the monoanion [Cd(C6H4O2)(OH)(H2O)]⁻ in water solution (roughly tetrahedral, singlet, ligand bound by 2 phenolic O; ligand, in any protonation state: catecholate) was studied in B3LYP-D4/C-PCM with no outer waters, where its shortest bond length from Cd to the ligand's phenolic O equals 2.164 Å, its longest bond length from Cd to the ligand's phenolic O equals 2.228 Å, its Cd–OH bond length equals 2.079 angstrom and its distance between cadmium and the coordinated water oxygen equals 2.638 angstrom.